DFT results

## CsRbPtC2 (P3m1)
HSE12 results
theoretical Eg (direct): 2.178 eV